DFT (r2SCAN) run on nickel at the Σ7 (111) twist boundary in face-centered cubic copper, 1 solute atom per 1.16 nm² (remark: this method missed its lab check) finished: E_seg at the most favorable segregation site, relative to a substitutional site in bulk Cu (negative if bound) = 0.02 eV